Calculations on Ni6Co2O9 [P-31m, #162] with DFT-HSE06 yield a highest magnetic moment on any atom of 1.66 μ_B, a Js of 0.00 T and a magnetic energy difference ΔE = E_other − EFM (lowest-energy other order) of -66 meV per magnetic atom.
With r²SCAN+rVV10, we obtain for the (0001) Rh2Ge3Te3 surface [R-3, #148] a γ_surf of 1.05 J m-2.
With DFT-HSE06, we obtain for Na2NbF6 [P-31m] a calculated band gap of 2.38 eV.
With DFT-HSE06, we obtain for Cu2SiSe3 [P2_1/c, #14] a calculated smallest direct band-gap energy Eg,dir of 1.97 eV and a calculated band-gap energy (incl. SOC) of 1.92 eV.